Simulation summary

formula	symmetry	case	theory	E_form [eV]
Cd2ScSbO6	No. 14	neutral O vacancy defect (VO), O-rich	DFT-r2SCAN	4.1